Q: What does PBEsol give for ordered Mg0.75Zn0.25O (P4/mmm)?
A: The average volume per atom is 9.5 Å³ per atom.

Q: What does PBE give for TiNb2N3 (C2/m) (-1.2% biaxial strain in the (001) plane)?
A: The average volume per atom is 10.3 Å³ per atom.